DFT results

With r2SCAN, we obtain for C2 Ca2 Mn2 N1 (C2/m) a plasma frequency of 2.40 eV, a rms Fermi velocity of 4.78 ×10⁵ m/s, a resistivity times mean free path of 43.3 ×10⁻¹⁶ Ω m², a lowest plasma frequency of 0.39 eV, a highest plasma frequency of 4.06 eV and a resistivity times mean free path along best axis of 15.8 ×10⁻¹⁶ Ω m².
Calculations on gamma-Ca3(PO4)2 with GW (G₀W₀@r²SCAN) yield a computed band gap of 8.9 eV.
Calculations on CdMnH2Cl8 (C2/m) with r²SCAN+U+rVV10 yield a field gradient Vzz (Cd) of 5.27 ×10²¹ V/m², a field gradient's asymmetry (Cd) of 0.99, a field gradient Vzz (Mn) of -3.55 ×10²¹ V/m², a field gradient's asymmetry (Mn) of 0.14, a quadrupole coupling size (Mn) of 28.3 MHz and a highest NQR line (Mn) of 8.46 MHz.
Calculations on Ir1 Mg1 Ni2 (Cmmm) with r2SCAN (remark: metallic, and in good metals electrons carry most of the heat) yield a bulk over shear modulus of 2.24, a longitudinal sound speed of 5.34 km/s, a transverse sound speed of 2.82 km/s, a mean sound speed of 3.16 km/s, a Debye temperature of 404 K and a minimum lattice thermal conductivity of 1.1 W/(m K).
With r²SCAN+rVV10, we obtain for Br1 I5 Tl6 (C2/m) a band centre from the valence band top (filled shells, Br 4p) of -2.21 eV.
With HSE06, we obtain for Cs2 Hg1 Te1 (Fm-3m) a computed band gap of 2.4 eV.
With r2SCAN, we obtain for Ni3 Sc2 Si5 (Ibam) an electrons per atom (filled shells, Sc 3d) of 2.0, a band centre from the Fermi level (filled shells, Sc 3d) of -2.66 eV, an electrons per atom (filled shells, Ni 3d) of 8.9, a band centre from the Fermi level (filled shells, Ni 3d) of -3.13 eV, an electrons per atom (filled shells, Si 3p) of 3.0 and a band centre from the Fermi level (filled shells, Si 3p) of -4.62 eV.
Calculations on Sc1 Se4 Y3 (Cmmm) with r2SCAN yield a field gradient Vzz (Sc) of 0.04 ×10²¹ V/m², a field gradient's asymmetry (Sc) of 0.84, a quadrupole coupling size (Sc) of 0.238 MHz and a highest NQR line (Sc) of 0.047 MHz.
With r2SCAN, we obtain for Fe3 N5 Sr3 (P-1) an elastic constant (C11) of 168 GPa, an elastic constant (C12) of 69.2 GPa, an elastic constant (C13) of 58.0 GPa, an elastic constant (C22) of 164 GPa, an elastic constant (C23) of 81.8 GPa and an elastic constant (C33) of 166 GPa.
Calculations on Ce1 Pm2 Rb3 Se6 (C2/m) with r²SCAN+rVV10 yield a nearest neighbours (Pm–Se) of 2.96 Å, a nearest neighbours (Ce–Se) of 2.99 Å and a nearest neighbours (Rb–Se) of 3.42 Å.
Calculations on Sc3 Y1 (P-6m2) with r2SCAN yield a magnetisation of 0.29 T and a spin polarisation at Fermi level of -1 %.
With r2SCAN, we obtain for Rh3 W2 Zn1 (P4/mmm) a states at Fermi level with spin-orbit coupling of 0.49 per eV per atom and a cohesive energy with spin-orbit coupling of 5.68 eV/atom.